bare W(110), reaction Y(MeCp)3 → C18H20Y* + H* (by C-H scission; Y(MeCp)3 = tris(methylcyclopentadienyl)yttrium) at a full inhibitor layer of aniline (bound by aniline → C6H6N* + ½ H2; 2.7 per nm²), less one molecule per cell,, 1.48 nm² cell | r2SCAN+rVV10 (remark: not checked against measurements; an unconfirmed saddle) | transition-state energy relative to the separated reactants: -1.00 eV | E_a from the adsorbed state: 0.62 eV | shift of the transition-state energy by the inhibitor, inhibited less uninhibited surface, each at its best site: 2.78 eV
clean (100) surface of TiN, reaction Y(MeCp)3 → C18H20Y* + H* (by C-H scission, on the surface's metal atoms; Y(MeCp)3 = tris(methylcyclopentadienyl)yttrium) at a full inhibitor layer of aniline (bound by aniline → C6H6N* + ½ H2; 4.5 per nm²), A = 1.78 nm² per cell | rev-vdW-DF2//r2SCAN+rVV10 (remark: not checked against measurements; a higher saddle may lie on the way; from a constrained structure, not a true saddle) | transition-state energy relative to the separated reactants: 2.97 eV | E_a from the adsorbed state: 3.44 eV | shift of the transition-state energy by the inhibitor, inhibited less uninhibited surface, each at its best site: 2.71 eV
bare copper(111), reaction Hf(NMe2)4 → C8H23HfN4* + H* (by C-H scission; Hf(NMe2)4 = tetrakis(dimethylamido)hafnium) at a full inhibitor layer of butyltrihydroxysilane (bound by Si(nBu)(OH)3 → SiC4H11O3* + ½ H2; 5.4 per nm²), less one molecule per cell,, A = 1.48 nm² per cell | r2SCAN+rVV10 (remark: not checked against measurements; from a constrained structure, not a true saddle; the inhibitors move aside, over an unknown barrier; the reference layer relaxed to a lower form) | transition-state energy relative to the separated reactants: 3.01 eV | E_a from the adsorbed state: 3.65 eV
amorphous HfO2 with 6.7 OH/nm², reaction [C4H9S]* + ZrCp(NMe2)3 → NMe2* + [C4H9S]Zr(C5H5)(NMe2)2 (ZrCp(NMe2)3 = (cyclopentadienyl)tris(dimethylamido)zirconium) at a full inhibitor layer of butanethiol (bound by BuSH + OH* → C4H9S* + H2O; 3.3 per nm²), A = 1.19 nm² per cell | ωB97M-V//r2SCAN+rVV10 (remark: not checked against measurements; from a constrained structure, not a true saddle; one patch of a glass that a learned potential made) | transition-state energy relative to the separated reactants: 0.06 eV | E_a from the adsorbed state: 1.06 eV